First-principles data

1. orthorhombic Ni₃Pt₃Fe₂ in Pmmm, neutral vacancy on the nickel sublattice (VNi) (site 3 of 3), 32-site supercell: r²SCAN electronic DOS in a window of about ±0.4 eV centered on the Fermi energy 0.600 states/eV per atom, degree of spin polarisation around EF -54.97 %, total magnetization of the cell 40.93 Bohr magnetons, max. atomic spin moment ms 3.445 Bohr magnetons